At the HISS level, a Si dangling bond (backed by two C and one N) with P substituted for the Si, near the interface of nitrided SiO2 on 4H-SiC(11-20) (0.7 Å from interface 2, 4H-SiC side) (remark: one site in one model; not checked against measurements) shows a passivation reaction energy (negative if exothermic) exchanging atoms with black P and Si (Fermi level at mid-gap of 4H-SiC) of 0.10 eV.